Formula & Symmetry & Case & Functional & Remark & Result \\
\hline
zinc-blende Si$_{0.5}$Ge$_{0.5}$ & - & mercury substituting for silicon, an ordered alloy, charge +1, spin 3/2, about Td symmetry, nucleus: Hg with 4 Ge at 2.59 to 2.60 Å, part of the defect and with the most spin & HSE06 & the ground state is unsure; probably depends on the cell's size; sensitive to the k-mesh; the isotropic part lacks core polarization & Hg-199 hyperfine principal value with the smallest modulus -484 MHz; ¹⁹⁹Hg principal hyperfine constant A$_{2}$ (middle in magnitude) -484 MHz; ¹⁹⁹Hg hyperfine tensor eigenvalue of largest absolute value -484 MHz \\
tantalum phosphide (TaP) & I4$_{1}$md & freestanding 0.57 nm thick membrane with (001) surface orientation, made, 4 atomic layers, unlike faces with the top one Ta-terminated, with 9 N atoms/nm² adsorbed in an ordered layer on the top face, 300 K, current along the more conductive in-plane <100> axis & PBEsol + non-self-consistent spin-orbit coupling on rescaled r2SCAN geometries & not checked against measurements & ballistic conductance per width G/W at -0.2 eV relative to the Fermi level 6.57 G₀/nm; ballistic conductance per width G/W at -0.1 eV relative to the Fermi level 7.51 G₀/nm; ballistic conductance per width G/W at +0.1 eV relative to the Fermi level 4.94 G₀/nm; ballistic conductance per width G/W at +0.2 eV relative to the Fermi level 4.28 G₀/nm \\
clean 4H-SiC(11$\bar{2}$0) surface & - & N atom (bonded to 2 C, and to Si of the surface) of intact adsorbed pyridine, coverage 0.93 per nm² & r2SCAN+rVV10 & - & distance from N to its nearest bonded C neighbour 1.48 Å; distance from N to its farthest bonded C neighbor 1.49 Å; d(N–Si_surf) 1.76 Å; height above the topmost non-hydrogen atom of the adsorbate-free surface 1.1 Å \\
rearranged form of amorphous HfO2 with F, then modified (added HF: 0.8 per nm²) & - & recoil ejection of H from the surface, kick along the outward normal to the H atom, which has 1 H-O bond to the surface and lies 2.64 Å below the highest atom, 1.19 nm² cell at 0 K & r2SCAN+rVV10 on r2SCAN geometries & not checked against measurements; a learned potential made the glass & unrelaxed removal energy of neutral H (all atoms fixed) 5.51 eV \\
surface reaction MoF$_{5}$_ads → MoF$_{4}$_ads + F_ads on Mo(110) with 10.7 × 10¹⁴ cm⁻² of preadsorbed H & - & 1.12 nm² cell & RPBE//rev-vdW-DF2 & - & TS energy vs. gas-phase reactant -1.39 eV; E$_{TS}$(covered) − E$_{TS}$(clean), both relative to the gas phase 1.10 eV \\
gas-phase reaction Hf(CH3)2Cp2 + SiH3OSiOSiH3 → Hf(Si(CH3)(OSiH3)2)(CH3)Cp2 & - & second reactant: a molecular model of a twofold Si, which is a silylene; surface modeled: silica & PW6B95-D3(BJ)//ωB97X-D3(BJ) & not checked against measurements & enthalpy of reaction at 298 K -172.3 kJ mol⁻¹ \\
aqueous cleavage of the Si-B bond of SiH2(OH)-BH3⁻ (a cluster model of boron-doped silicon) by acid hydrolysis with H3O⁺ & - & 3 further explicit waters, etchant at 1 mol/L, direct path with no adduct & ωB97M-V/SMD//B3LYP-D4 & this method missed its lab check; probably too high, as the hydronium must stay beside the bond & ΔG of the reactant complex vs. separated reactants (25 °C) 19.0 kJ mol⁻¹; TS1 Gibbs energy minus the sum of the isolated reactant Gibbs energies (H transfer, T = 25 °C) 71.7 kJ mol⁻¹; ΔG (separated reactants → intermediate, bond uncleaved, T = 25 °C) 2.1 kJ mol⁻¹; relative free energy of the second TS (reference: separated reactants), Si–O bond forming as the Si–B bond breaks, 25 °C 11.2 kJ mol⁻¹; Gibbs free energy of the product complex relative to the separated reactants at 25 °C -62.5 kJ mol⁻¹ \\
InGaZnO$_{4}$ (R3m) with [Ce_Ga] = 7.7×10²⁰ cm⁻³ (6.25% of all Ga sites) & - & crystal with Ga and Zn in separate layers, periodic array of neutral dopants, at the undoped r2SCAN lattice, no spin-orbit coupling & LAK on r2SCAN geometries & not checked against measurements; its carriers are neither clearly free nor bound & mean energy of the second-lowest majority-spin Ce f level in the conduction band (above the valence band edge) 3.74 eV; bottom of the second-lowest majority-spin Ce f level in the conduction band (above the valence band edge) 3.60 eV; top of the second-lowest majority-spin Ce f level in the conduction band (above the valence band edge) 4.02 eV; filling of the second-lowest majority-spin Ce f level in the conduction band 0.0 %; share on Ce of the second-lowest majority-spin Ce f level in the conduction band 88 % \\
gaseous RuMeCl2 & - & name: dichloro(methyl)ruthenium & G0W0@ωB97X-D3(BJ)//ωB97X-D3(BJ) & not checked against measurements & binding energy of occupied level 1, counted from the highest, with levels of like energy grouped 9.5 eV; binding energy of occupied level 2, counted from the highest, with levels of like energy grouped 10.2 eV; binding energy of occupied level 3, counted from the highest, with levels of like energy grouped 10.6 eV; binding energy of occupied level 4, counted from the highest, with levels of like energy grouped 10.9 eV; binding energy of occupied level 5, counted from the highest, with levels of like energy grouped 11.5 eV; binding energy of occupied level 6, counted from the highest, with levels of like energy grouped 11.5 eV \\
near-interface oxygen interstitial in SiO$_{2}$/4H-SiC(11$\bar{2}$0) & - & 7.4 Å into the 4H-SiC from interface 2, bonded to 1 C + 1 Si at charge 0, bonded to 4 Si at charge -2, Fermi level at the VBM of 4H-SiC, against O2 molecules & HISS & one site in one model; not checked against measurements & formation energy (q = 0) 0.91 eV; formation energy (q = -1) 4.95 eV; formation energy (q = -2) 6.90 eV \\
the reaction C2* → 2 C* on Rh(100) & - & - & r2SCAN+rVV10//rev-vdW-DF2 & not checked against measurements & reaction energy at infinite separation of the adsorbed species -2.01 eV \\
reaction Ru(C6H6)(chd)* + O* → Ru(cyclo[CCHCHCHCHCH])(chd)* + OH* on Ru(10-11) & - & chd: 1,3-cyclohexadiene & harmonic transition-state theory on r2SCAN+rVV10//rev-vdW-DF2 & the same calculation in rev-vdW-DF2 missed its lab check on barriers; an adsorbate's ring lies on the surface, and has nearly left its metal & log10 of the reverse reaction rate per site in s⁻¹ at unit coverages and 300 °C -23.0 \\
antipolar orthorhombic (Pbca) ZrO2 with Er on 6.25% of the cation sites and compensating vacancies on 1.56% of the O sites & - & clamped to the polar phase's (001) plane at -2% biaxial strain, in its own lowest orientation, one quasi-random Zr30Er2O63 cell & r2SCAN+rVV10 & - & cell volume normalised by the number of cation sites 33.97 Å3; mean of the two in-plane normal stresses (positive in tension) -0.1 GPa \\
tetragonal (P42/nmc) HfO2 with Si on 3.12% of the cation sites and Ce on 3.12% of the cation sites & - & stress-free, one quasi-random Hf30SiCeO64 cell & PBEsol & the same calculation in r2SCAN+rVV10 missed its lab check; the tetragonal cell is distorted, and is tetragonal only on average & average low-frequency dielectric constant at constant strain 28.5; lowest principal static κ at fixed strain 20.0; middle eigenvalue of the static dielectric tensor at fixed strain 30.0; largest eigenvalue of the static dielectric tensor at fixed strain 35.5 \\
wurtzite gallium(III) nitride & P6$_{3}$mc & nitrogen-indium pair (N$_\text{i}$–In$_\text{Ga}$), net spin 1 μB at charge +2 and 2 μB at charge +1 & DD-r2SCAN & the pair isn't bound at some charges; such values missed their lab check & E$_{em}$ for electron capture at q = +2 (vertical, if radiative) 2.13 eV; vertical excitation energy from the VBM to the defect level, initial charge state +2 1.56 eV \\
diamond cubic silicon & Fd$\bar{3}$m & tin-gold pair (Sn$_\text{Si}$–Au$_\text{Si}$), net spin 1 μB at charge 0 and 0 μB at charge -1 & HISS & this method missed its lab check & acceptor ionization energy (1-/0) 0.93 eV; transition level ε(1-/0) measured down from the CBM 0.49 eV \\